First-principles data

compound  space group  theory  remark  result
Li₃Tl₃CrBr₈  C2/m  HSE06  -  computed min. direct gap 2.25 eV; computed electronic band gap Eg with SOC included 2.23 eV
HgCdSe₂  P4̄m2  r2SCAN+rVV10  -  dNN(Cd–Se) 2.64 Å; dNN(Hg–Se) 2.66 Å
Sc₄Ti₂Ga₃N₃  C2/c  r2SCAN  -  maximum ρλ over the transport axes 79.2 ×10⁻¹⁶ Ω m²
Zr₄FeIr  I422  r2SCAN  -  11 component of the elastic stiffness tensor in Voigt notation 167 GPa; 12 component of the elastic stiffness tensor in Voigt notation 135 GPa; 13 component of the elastic stiffness tensor in Voigt notation 84.2 GPa; 33 component of the elastic stiffness tensor in Voigt notation 198 GPa; 44 component of the elastic stiffness tensor in Voigt notation 35.0 GPa; 66 component of the elastic stiffness tensor in Voigt notation 43.6 GPa
Li4O(CO3)  Cm  r2SCAN  -  average electron effective mass 1.10 m_e
Sc₃Ni₂Ga  P4/mmm  r2SCAN  -  Sc 3d orbital occupancy per atom 1.9; centre of gravity of the occupied Sc 3d states with respect to the Fermi energy -2.10 eV; Ni 3d orbital occupancy per atom 8.9; centre of gravity of the occupied Ni 3d states with respect to the Fermi energy -2.09 eV; Ga 4s orbital occupancy per atom 1.2; centre of gravity of the occupied Ga 4s states with respect to the Fermi energy -6.54 eV
Sc₃Ge₂  R3̄  r2SCAN  metallic, and in good metals electrons carry most of the heat  B/G ratio 1.49; speed of longitudinal sound waves 5.84 km/s; S-wave velocity VS 3.47 km/s; mean acoustic wave velocity 3.84 km/s; ΘD 415 K; theoretical minimum κL 0.94 W/(m K)
Mg₆PtGa  I4/mmm  r2SCAN  -  dNN(Mg–Ga) 2.79 Å; dNN(Mg–Pt) 2.79 Å; shortest Mg–Mg distance 2.99 Å
CsNbS₄  C2/c  r2SCAN+rVV10 shifted to the HSE06 gap  -  computed energy difference ΔE (absorption onset minus band gap) 0.07 eV; lowest photon energy with direct absorption coefficient α_dir ≥ 10 μm⁻¹ 2.07 eV; direct contribution to the absorption coefficient at 589 nm 12 per μm; ideal solar cell efficiency η (thickness L = 0.5 μm, direct absorption) 26.8 %
HfTiCu3  P4/nmm  r2SCAN  -  partial DOS of Hf 5d states at EF per eV and Hf atom 0.51; partial DOS of Ti 3d states at EF per eV and Ti atom 0.47; partial DOS of Cu 3d states at EF per eV and Cu atom 0.042
SrZnCl₄  I4₁/a  r2SCAN+rVV10  -  mh* (ab plane) 2.4 m_e; m*h,∥c 18 m_e
Na6VF8  Fm-3m  HSE06  -  computed min. direct gap 3.17 eV